First-principles data

| Compound | Space group | System | Functional | Result |
|---|---|---|---|---|
| InGaB2As3Sb | P1 | - | r2SCAN+D3(BJ) | calculated VBM–CBM gap 0.0 eV |
| reidite (ZrSiO4) | I41/a | C substituting for O, 1 in 16 | MACE-MPA-0 (machine-learned potential) | energy of substitution 7.6 eV |